Within HSE06+D3(BJ), C$_{14}$H$_{8}$ClNO$_{2}$ (space group P2$_{1}$2$_{1}$2$_{1}$) (remark: doubtful: the cell isn't fully relaxed) is found to have a theoretical smallest direct gap of 2.852 eV.

Within GW (G₀W₀@r2SCAN), Al$_{2}$Se$_{3}$ (space group Pna2$_{1}$) (ε = +1.6% along [100], all other strain components zero) is found to have a theoretical smallest direct gap of 2.005 eV. In the lab, unstrained Al2Se3 (wurtzite, P63mc) shows a band gap of 3.1 eV (298 K).